Computed values

SevenNet-l3i5 (machine-learned potential) predicts that a substitutional Zn impurity at the In site in Pd4In3Al [R3, No. 146] (1-in-12 replacement) has a substitution energy of 0.0 eV.
HSE06 predicts that the neutral Fr vacancy in FrHClBr [Pm, No. 6] (supercell size: 32 atoms, reference: pure elements) (remark: doubtful: it includes the strain energy of another functional's geometry) has a formation energy of 5.4 eV.